Computed values

Crystal  Symmetry  Case  Theory  Remark  Result
cubic W₂ZnSe₄  Fd-3m  -  AM05  -  density of states within about 0.4 eV of the Fermi level 0.941 states/eV per atom
orthorhombic MnFe₅Al₃  Fmm2  -  DFT (PBEsol)  doubtful  volume 11.2 Å³ per atom
cubic MnGa  P2₁3  under 10 GPa pressure  hybrid DFT (HSE06)  -  theoretical band gap 0.00 eV
trigonal BaAl₂C₂  P-3m1  -  PET-OMAD-S (machine-learned potential)  -  lowest optical phonon at the zone centre (negative if imaginary) 94.39 cm⁻¹
orthorhombic CsSnH  Ama2  -  hybrid DFT (HSE06)  -  energy of formation -0.20 eV per atom
trigonal SrMg₂As₂  P-3m1  -  SOGGA  -  theoretical band gap 1.16 eV
Cu5Sn  C2/m  -  DFT (PBEsol)  without LO-TO splitting  top optical phonon 236 cm⁻¹
orthorhombic MoTa₂W₃  Cmm2  -  DFT (r2SCAN)  -  density of states within about 0.2 eV of the Fermi level 0.514 states/eV per atom; Drude plasma energy (mean over directions) 6.304 eV; resistivity times mean free path, ρλ (mean over directions) 9.876 10⁻¹⁶ Ω m²
hexagonal BaZnGe  P6₃/mmc  +1.6% biaxial strain parallel to (0001)  hybrid DFT (HSE06)  -  lowest optical phonon at the zone centre (negative if imaginary) 64.62 cm⁻¹
cubic ZnPtSn  F-43m  -  hybrid DFT (HSE06)  doubtful: it includes the strain energy of another functional's geometry  energy of formation -0.56 eV per atom
BaAl2ZrO6  P-3m1  -  DFT-LDA  doubtful: it includes the strain energy of another functional's geometry  energy of formation -3.17 eV per atom
La2SbTe  C2/m  -  DFT-LDA  -  volume 32.6 Å³ per atom
trigonal CaMgPd₂Ge₂  P-3m1  -  GAM  -  lowest optical phonon at the zone centre (negative if imaginary) 84.13 cm⁻¹
CuSi2  Fm-3m  -  DFT (PBEsol)  -  density of states within about 0.2 eV of the Fermi level 0.355 states/eV per atom; mean Fermi velocity 11.07 10⁵ m/s; elastic constant C11 134.9 GPa; elastic constant C12 107.7 GPa; elastic constant C44 -14.93 GPa
beta-gallium monosulfide  P6₃/mmc  +3.6% [1-100]/[0001] shear strain  r2SCAN+D3(BJ)  -  energy relative to the unstrained cell 0.783 meV/atom; shear stress 0.311 GPa
tetragonal GaAl₂P₂As  I-4m2  -  LDA (VWN)  doubtful  mean electron mass 0.34 electron masses
tetragonal SrCa₂NAs  P4/mmm  -  hybrid DFT (HSE06)  -  density 3.702 g/cm³; mean distance to the nearest neighbour 2.612 Å; lattice constant a 4.771 Å; lattice constant c 5.059 Å; mean distance from the As site to its 12 nearest neighbours 3.442 Å
Ni2CuSi  I4/mmm  -  DFT (r2SCAN)  -  resistivity times mean free path, ρλ (in the basal plane) 9.618 10⁻¹⁶ Ω m²; resistivity times mean free path, ρλ (along c) 5.554 10⁻¹⁶ Ω m²
rhombohedral CaNiF₆  R-3  -  hybrid DFT (HSE06)  -  theoretical band gap 4.32 eV
cubic VIr  Pm-3m  -  HSEsol  without LO-TO splitting  top optical phonon 200 cm⁻¹
trigonal Ga₃Al₃P₂Sb₄  P3m1  under uniaxial strain of +1.5% in the [11-20] direction  PET-OMat-S (machine-learned potential)  -  volume 27.1 Å³ per atom
tetragonal La₃Ga₂  I4/mmm  -1.5% biaxial strain parallel to (001)  DFT (r2SCAN)  without LO-TO splitting  top optical phonon 130 cm⁻¹
orthorhombic In₂Al₃As₃P₂  Imm2  -  DD-PBE0  -  theoretical smallest direct gap 1.748 eV
cubic Pb₃As₄  P-43m  -  PET-OMat-S (machine-learned potential)  -  lowest optical phonon at the zone centre (negative if imaginary) 59.35 cm⁻¹
trigonal TiTa₃C₂P₂  P3m1  -  vdW-DF-cx  -  volume 13.1 Å³ per atom
rhombohedral Ir₄SeS₃F₄  R3m  -  vdW-DF3-opt1  -  mean electron mass 1.81 electron masses
orthorhombic Ba₂SrS₃  Immm  -  MACE-MPA-0 (machine-learned potential)  -  bulk modulus 44 GPa
LuIn2GaN4  P3m1  -  DFT (PBEsol)  doubtful  mean lattice thermal conductivity at 300 K 37.20 W/(m K); lattice thermal conductivity across the c axis at 300 K 44.37 W/(m K); lattice thermal conductivity along the c axis at 300 K 22.85 W/(m K); mean lattice thermal conductivity at 300 K with a single isotope of each element 37.66 W/(m K)
MoNi  P4/mmm  -  hybrid DFT (HSE06)  -  elastic constant C13 198.1 GPa; elastic constant C33 367.9 GPa; elastic constant C44 153.2 GPa; Poisson's ratio (Hill average) 0.318; longitudinal speed of sound in a polycrystal 6.365 km/s; transverse speed of sound in a polycrystal 3.286 km/s
cubic Mn₂CoGa  F-43m  +3.6% biaxial strain parallel to (001)  DFT (PBEsol)  doubtful  lowest optical phonon at the zone centre (negative if imaginary) 197.6 cm⁻¹
triclinic BeZnGe₂P₂As₂  P1  -  PET-OMat-S (machine-learned potential)  -  volume 20.4 Å³ per atom
Zr3Se4Te2  P-3m1  -  HSE06+D3(BJ)  -  volume 25.2 Å³ per atom